{"formula": "tetragonal magnesium zinc mercury telluride (MgZnHg2Te4)", "sg": "I-42m, #121", "case": "+3% biaxial strain in the (001) plane, other dimensions held", "xc": "DFT (PBEsol)", "energy relative to the unstrained cell [meV/atom]": 15.48, "mean in-plane stress, positive in tension [GPa]": 2.409}
{"formula": "monoclinic gold tin phosphide (AuSnP)", "sg": "C2, #5", "case": "on the lattice of AuSnAs", "xc": "TM", "remark": "doubtful: it relaxed to a cell whose proportions differ from the given one's by over 8%", "density of states within about 0.2 eV of the Fermi level [states/eV per atom]": 0.148}